Task: estimate the r2SCAN result for Mn2Ir (space group Pnma, No. 62).
Answer: N(EF) including spin-orbit coupling 0.46 per eV per atom and cohesive energy including spin-orbit coupling 4.68 eV per atom

Q: What does r2SCAN give for CeCuNpS4 (space group P2_1/m, No. 11)?
A: The N(EF) including spin-orbit coupling is 0.17 per eV per atom.

Task: estimate the r²SCAN+rVV10 result for CrTeSe4 (space group C2/m).
Answer: N(EF) including spin-orbit coupling 0.17 per eV per atom

Q: What does r2SCAN give for TaWMn4 (space group F-43m, No. 216)?
A: The N(EF) including spin-orbit coupling is 0.94 per eV per atom and the cohesive energy including spin-orbit coupling is 4.62 eV per atom.

Q: What does r2SCAN give for Sr2Pd6Sn (space group C2/m, No. 12)?
A: The N(EF) including spin-orbit coupling is 0.27 per eV per atom.

Task: estimate the r2SCAN result for CrFe2Pt8 (space group C2/m).
Answer: N(EF) including spin-orbit coupling 0.71 per eV per atom and cohesive energy including spin-orbit coupling 5.16 eV per atom

Q: What does r2SCAN give for SrAu4Sn6 (space group I-42m, No. 121)?
A: The N(EF) including spin-orbit coupling is 0.29 per eV per atom.

Q: What does r2SCAN give for MoPdPt (space group Imm2, No. 44)?
A: The N(EF) including spin-orbit coupling is 0.65 per eV per atom.

Q: What does r2SCAN give for Li6Sr3Pb5 (space group Immm, No. 71)?
A: The N(EF) including spin-orbit coupling is 0.23 per eV per atom.

Task: estimate the r2SCAN result for Sr3Au3Ga (space group C2/m).
Answer: N(EF) including spin-orbit coupling 0.60 per eV per atom

Task: estimate the r2SCAN result for UNp5S6 (space group C2/m, No. 12).
Answer: N(EF) including spin-orbit coupling 0.55 per eV per atom

Q: What does r²SCAN+rVV10 give for Na3Ce2ThSe6 (space group C2/m, No. 12)?
A: The N(EF) including spin-orbit coupling is 0.53 per eV per atom.